Simulation summary

formula & symmetry & case & functional & volume [Å³/atom] \\
\hline
lanthanum sulfide La2S5 & P4_2/mnm & - & r2SCAN+rVV10 & 26.5 \\
lanthanum copper oxide La3Cu2O7 & Cmcm & - & r2SCAN+U & 12.8 \\
Ga2Ge3N4 & P1 & - & r2SCAN & 14.9 \\
scandium boride ScB & Cmcm & - & r2SCAN & 13.4 \\
magnesium iron indium nitride Mg3FeInN4 & P3m1 & - & r2SCAN & 12.2 \\
Ti3N & P-31c & - & r2SCAN & 13.8 \\
Al2SeF4 & C2/m & - & r2SCAN+rVV10 & 15.8 \\
Y-Sn-Bi compound Y2SnBi & Cmcm & - & r2SCAN & 29.6 \\
zinc vanadium oxide Zn3VO5 & Pmn2_1 & - & r2SCAN+U & 13.1 \\
manganese iron fluoride Mn2Fe3F15 & C2/c & - & r2SCAN & 12.4 \\
indium bismuth antimonide In2BiSb & P2/m & - & r2SCAN+rVV10 & 34.7 \\
magnesium manganese scandium nitride Mg3MnScN4 & P2/c & - & HSE06 & 11.9 \\
GaAlTeS & P6_3mc & - & r2SCAN+rVV10 & 25.9 \\
In2IrO5 & P2/m & - & r2SCAN & 13.2 \\
AsN & P2_13 & - & r2SCAN & 13.8 \\
tantalum platinum boride TaPt2B & Cmcm & ISPIN = 1 & r2SCAN & 13.3 \\